Computed values

We ran RPA@PBEsol//r2SCAN+rVV10 on NH₃ on clean α-Al₂O₃(0001) (adsorbed as the whole molecule, 0.73 per square nanometre) and found that its binding energy to the surface (negative if bound) is -1.71 eV.
When the gas-phase dissociative electron attachment e⁻ + MnCp2 → MnCp⁻ + Cp is calculated with ωB97M-V//ωB97X-D3(BJ) (remark: not checked against measurements; a ground state's spin is unsure), the Eth (thermochemical, 0 K) is 2.28 eV.
We ran a mean-field microkinetic model on rev-vdW-DF2 (worse than guessing on published processes) on the NiSi₂ film grown by thermal ALD from sequential Ni(CH₂CHCH₂)₂ and SiH₄ exposures, in that order, on Si-terminated NiSi₂(111) (doses: 10 Pa for 2 s then 100 Pa for 10 s, with 5 s purges) (remark: this model missed its lab check; growth from the precursor alone may be false; the model has no sink for the precursor's carbon, so any that stays limits growth; saturation is unsure, as dense layers rebuild the surface; self-limited growth, off the film's composition, with solid C favoured) and found that its net areal density of Ni atoms added per cycle at 200 °C is 0.35 atoms/nm² and its net areal density of Si atoms added per cycle at 200 °C is 0.12 atoms/nm².
When O-deficient orthorhombic Pca2_1 HfO₂ with uncompensated vacancies on 3.12% of the O sites ((111) film, biaxial misfit strain +2%, Hf₃₂O₆₂ computational cell, one domain, axis 1 longest, P defined relative to fluorite and pointing along axis 3) is calculated with r2SCAN meta-GGA (remark: not checked against measurements), the piezoelectric stress coefficient e33 is -1.58 C/m², the piezoelectric stress coefficient e31 is -2.61 C/m², the piezoelectric stress coefficient e32 is -1.66 C/m², the piezoelectric stress coefficient e15 is -0.45 C/m² and the piezoelectric stress coefficient e24 is 0.62 C/m².
We ran r2SCAN+rVV10 with HSE06 band edges on the Pb_W defect in tungstenite (WS₂) (No. 194) and found that its lowest charge state that is stable is -2 e.
When Al on In's site next to N on O's site in bixbyite In2O3 (Ia-3) (in its lowest form at each charge) is calculated with DD-r2SCAN (remark: not checked against measurements), the V_rel (q = 0) is -9.0 Å³.
When the aqueous equilibrium [TaO(OH)3(H2O)2] + CH3O3S⁻ + H⁺ ⇌ [Ta(CH3O3S)(OH)4(H2O)] + H2O (ligand, in any protonation state: methanesulfonate) is calculated with DLPNO-CCSD(T)/CBS//B3LYP-D4 plus ωB97M-V/SMD solvation with no outer waters and a literature proton hydration energy (remark: not checked against measurements, and ωB97M-V/SMD's mean absolute error on binding constants is 8.1 log units), the log Keq at 25 °C is 1.5.
When the ligand transfer F* + AlCl(CH3)2 → CH3* + AlFCl(CH3), which hands CH3 to a top Ga atom (originally bonded to 3 F and 2 O; already with 1 CH3 in place of as many F) on fluorinated beta-Ga₂O₃(010), 11.6 F/nm² (surface unit cell of 1.37 nm²) is calculated with HSE06-D3(BJ)//r2SCAN+rVV10 (remark: r2SCAN+rVV10 missed its lab check on barriers; a higher saddle may lie on the way; a lower path may exist; the barrier may be largely the molecule's release from another site; the surface is metastable, as it has a lower form), the activation energy Ea, referenced to the adsorbed state is 1.84 eV, the TS energy relative to separated reactants is -0.08 eV and the transition-state energy relative to the adsorbed products is 0.54 eV.
When MoCl5 adsorbed on wurtzite CoO(0001) with 5.7 bridging OH per nm² (a model of native cobalt oxide) (1.40 nm² surface unit cell) is calculated with r2SCAN+rVV10 (remark: includes a rearrangement of the surface), the minimum interatomic distance between Mo of the adsorbed molecule and O of the substrate surface is 1.74 angstrom, the minimum interatomic distance between Cl of the adsorbed molecule and Co of the substrate surface is 2.29 angstrom, the minimum interatomic distance between Cl of the adsorbed molecule and H of the substrate surface is 2.28 angstrom, the maximum Mo-Cl bond elongation upon adsorption is 17 % and the net QTAIM (Bader) charge of the adsorbed species is -0.72 e.
We ran r2SCAN meta-GGA on dissolved Cu in MoSi2 (I4/mmm) (rich limits set by the pure elements or spontaneous vacancies, ignoring other compounds) (remark: not checked against measurements; may not be converged with the cell's size; this route is in doubt) and found that its activation energy for interstitial diffusion at equilibrium under Mo-rich conditions, referenced to the most stable site is 5.75 eV and its activation energy for interstitial diffusion at equilibrium under Si-rich conditions, referenced to the most stable site is 5.05 eV.
We ran PBEsol ΔSCF on r2SCAN+rVV10 geometries on an F atom (bonded to S, and to Ru of the surface; one of 2 alike) of intact adsorbed SF4 on pristine Ru(0001) (coverage = 0.99/nm2) (remark: not checked against measurements; at best metastable, as a reacted form is lower) and found that its F 1s BE shift (adsorbate-free surface's work function added, ref. S-bound F in SF₄ gas, 1.66 Å from its non-H neighbor) is -3.77 eV.
We ran HSE06 ΔSCF on r2SCAN+rVV10 geometries on a surface O atom (bonded to 2 Si, and to Al of the adsorbate; 1.5 Å below the adsorbate-free surface's top heavy atom) beside intact adsorbed AlMe2Cl on α-cristobalite SiO₂(101) surface with 4.9 Si-CH₃ groups per nm² (coverage = 0.61/nm2) (remark: its lab check passed, but had no case like this) and found that its O 1s binding energy (referenced to the vacuum level of the adsorbate-free surface, calibrated to one measured line) is 537.79 eV and its O 1s chemical shift referenced to the substrate's own O 1s line is 1.04 eV.
We ran r2SCAN ΔSCF on r2SCAN+rVV10 geometries on a Cl atom (bonded to Hf of the surface) of reacted SOCl2 (split into ClOS (on Hf and O) and Cl (on Hf)) on OH-terminated m-HfO₂(-111) (terminal OH: 2.3 nm⁻², bridging OH: 2.3 nm⁻²) (coverage = 0.76/nm2) (remark: its lab check passed, but had no case like this; other products may be lower) and found that its Cl 2p3/2 binding energy (referenced to the vacuum level of the adsorbate-free surface, calibrated to one measured line) is 203.20 eV.
We ran DD-RSH-CAM on the Moᵢ defect in FeSi-type RuSi (remark: a lower state may be missing; a further charge may be stable; a charge may not be stable; this method missed its lab check) and found that its upper limit of the stable charge-state range is 3 e.
When the Znᵢ defect in ferroelectric TaLiO₃ (No. 161) (μi = μi(pure element) for every species) is calculated with HSE06 hybrid DFT (remark: a lower state may be missing; the guest may have taken a host atom's site; not checked against measurements), the defect formation enthalpy with the Fermi energy at midgap is -0.92 eV, the preferred defect charge q with the electron chemical potential at mid-gap is 2 e and the formation energy at the VBM for charge state +2 is -6.41 eV.
We ran r2SCAN meta-GGA on an O atom (bonded to 2 Ga and 1 Zn; to 3 Ga and 1 Zn without the defect; 3.34 Å from the defect) at interstitial H (charge -1; as a hydroxyl; nearest metals Ga at 2.3 Å, Zn at 2.6 Å, Ga at 2.7 Å, Zn at 2.9 Å and Zn at 3.3 Å) in a-In–Ga–Zn–O with cation ratio In:Ga:Zn = 1:3:2 (remark: not checked against measurements; a learned potential made the glass; metals trap two of the electrons, and in HSE06 such forms are almost never as stable as charge +1; without the cell's charged background, about 0.2 eV higher per unit of positive charge; with the core hole its sign may differ) and found that its O 1s binding energy shift in the initial-state approximation, relative to the O mean in the pristine film is 0.45 eV and its initial-state O 1s core-level binding energy shift relative to the same atom in the defect-free structure is -0.33 eV.
We ran PBEsol on r2SCAN+rVV10 geometries on O dopant on the N sublattice at the (11-20)-plane 180° domain wall in wurtzite AlN (armchair inversion domain boundary, charge state +1, one defect per 107 Å² of wall area) (remark: not checked against measurements; uncorrected for its images' field, which can attract the wall) and found that its energy of attraction between the defect and the domain wall (negative if they repel) is 0.109 eV and its magnitude of the defect energy difference between the two domains is 0.000 eV.
We ran CCSD(T) with measured sublimation enthalpies and rev-vdW-DF2's formation energy of the solid on the reaction 3/2 [RhCl(CO)2]2(g) + 11/6 Si3H8(g) → Rh3Si4(s) + 3/2 SiCl2(g) + 6 CO(g) + 22/3 H2(g) and found that its ΔrH(298 K) is -3.90 eV.
When the Si-on-Hf substitutional defect at a head-to-tail 90° domain wall parallel to (011) in polar o-phase (Pca21) HfO₂ (b–c exchange twin via (a,c,b), q = 0, defect at x = 0, y = 0, z = 0 in the non-polar parent cell, areal defect density on the wall 1/(74 Å²)) is calculated with r2SCAN on r2SCAN+rVV10 geometries (remark: not checked against measurements; the wall slides freely from some places), the energy of attraction between the defect and the domain wall (negative if they repel) is 0.572 eV.
When an In atom (bonded to 5 O; 3.52 Å from the defect) at an O vacancy (charge 0; the missing O was bonded to 1 In and 3 Zn; nearest metals Zn at 1.7 Å, Zn at 1.9 Å, In at 2.0 Å, Zn at 2.5 Å and Ga at 3.5 Å) in InGaZnO₄ in the amorphous phase is calculated with HSE06 on r2SCAN geometries (remark: such values missed their lab check, which had only other elements; a learned potential made the glass; it may ionize in a larger cell), the ¹¹⁵In quadrupole coupling C_Q (eQV_zz/h) is 143 MHz.
When an O atom (in CH2O2; bonded to H and C) of reacted HCOOH (inserted into a surface Si-Si bond) on Si(100)-(2×1):Cl with Cl–Si–Si–Cl dimers (coverage = 0.85/nm2) is calculated with PBEsol ΔSCF on r2SCAN+rVV10 geometries (remark: other products may be lower), the O 1s binding energy (referenced to the vacuum level of the adsorbate-free surface, calibrated to one measured line) is 538.48 eV.
We ran RPBE//r2SCAN+rVV10 on the reaction O(surface) + Cl2(g) → 2 Cl(surface) + 1/2 O2(g) on initially bare rutile TiO2(110), after replacing 0.9 O per nm² by 2 Cl each (1.15 nm² cell) (remark: not checked against measurements; a rebuilt layer, which a real surface needn't reach; sensitive to the slab's thickness) and found that its average reaction energy from zero to this coverage is -0.03 eV.
We ran r2SCAN+rVV10 on one H2O molecule in Sc₂O₃ glass (energetically preferred site in one glass model, centered 1.58 Å from the nearest atom of the unperturbed network, closest approach H–O at 1.40 Å, guest at rest) (remark: a learned potential made the glass; bonds of the glass change; for the intact gas, which may also react with the glass) and found that its QTAIM charge of the molecule is -0.08 e, its largest bond distance within the molecule is 1.049 angstrom, its displacement of the most displaced atom of the amorphous host is 0.84 angstrom and its deformation energy of the glass is 0.98 eV.
When orthorhombic Pca2_1 Hf₀.₅Zr₀.₅O₂ with Gd and Ti on 12.5% and 6.25% of the cation sites and compensating V_O on 3.12% of the O sites (zero external stress, random alloy modelled by one Hf₁₃Zr₁₃Gd₄Ti₂O₆₂ SQS) is calculated with r2SCAN meta-GGA (remark: not checked against measurements; the polar phase is strongly distorted), the unit-cell edge length a is 5.239 angstrom, the b-axis lattice parameter is 5.111 angstrom and the c is 5.119 angstrom.
When randomly distributed substitutional O on N sites in TiN (No. 225) (concentration 6% on the nitrogen sublattice, 2.9 per 100 sites overall) is calculated with GGA-PBEsol, the RMS atomic displacement from lattice sites is 0.04 angstrom and the largest principal strain against the perfect crystal at equal volume (in any cell, uncertain by up to 2 points) is 0.2 %.
When the reaction MoO(NH3)(OH)* → MoO(NH2)(OH)* + H* on Mo/N-terminated β-Mo2N(001) is calculated with optB88-vdW//rev-vdW-DF2 (remark: this method puts whole depositions too far uphill), the reaction energy with each species adsorbed separately is -0.31 eV.
When an adlayer of CN on W(110) (1.14 nm² cell) is calculated with RPBE//rev-vdW-DF2 (remark: a forced packing, past saturation), the ΔEf per adsorbate at θ = 7.9 nm⁻² (ref. CH₄(g), NH₃(g), H₂(g)) is 1.77 eV.
When polar orthorhombic (Pca21) HfO₂ with Ca on 3.12% of the cation sites and compensating vacancies on 1.56% of the O sites ((111) thin film under -2% biaxial strain, one quasirandom Hf₃₁CaO₆₃ supercell) is calculated with r2SCAN meta-GGA (remark: not checked against measurements), the average clamped static dielectric constant is 20.6, the ε⊥ (static, normal to the film plane, fixed strain) is 22.5, the average ion-clamped dielectric constant ε∞ is 4.66, the static relative permittivity εr along the long axis a at constant strain is 18.3, the static dielectric tensor component ε22 at constant strain is 21.6 and the ε33^S (static, polar axis c) is 21.9.
We ran r2SCAN+rVV10 on a bilayer of MoSSe (S-Mo-Se from the bottom) on MoSSe (Se-Mo-S from the bottom) midway between AbA BaB and AbA CbC stacking (stacking sequence read from the bottom up, capital letters denote anions) (remark: not checked against measurements) and found that its ΔE relative to AbA BaB stacking is 17.83 meV per unit cell and its interlayer spacing d (between the facing atomic planes) is 3.192 angstrom.
We ran r2SCAN+rVV10 on a short-circuited TiN(111)/Al₀.₆₇Sc₀.₃₃N(0001)/TiN(111) capacitor with a wurtzite film and Ti-terminated electrodes (8 cation planes thick, ordered alloy with zigzag chains of the rarer cation, rock-salt TiN strained to fit the film, single domain, with 1/3 N added for each outermost cation at its top interface, polarized toward the top interface) (remark: not checked against measurements; the electrode is strained by up to 5.6%) and found that its out-of-plane polarization at the film center normalized to the bulk value is 105 %.
We ran optB88-vdW//r2SCAN+rVV10 on the reaction Ru(EtCp)(dmpd) → C14H19Ru* + H* (by C-H scission; Ru(EtCp)(dmpd) = (2,4-dimethylpentadienyl)(ethylcyclopentadienyl)ruthenium) on bare Mo(110) surface (1.12 nm² surface unit cell) (remark: r2SCAN+rVV10 missed its lab check on barriers; a lower path may exist) and found that its TS energy relative to separated reactants is -2.56 eV.
We ran PBEsol ΔSCF on r2SCAN+rVV10 geometries on a Cl atom (bonded to 4 Cu of the surface) of reacted MoO2Cl2 (split into ClMoO2 (on Cu) and Cl (on Cu)) on pristine Cu(100) (coverage = 0.99/nm2) (remark: not checked against measurements; other products may be lower) and found that its Cl 2p3/2 binding energy plus the adsorbate-free surface's work function minus the 2p3/2 binding energy of Cl bonded to Mo in gaseous MoO₂Cl₂ is -3.11 eV.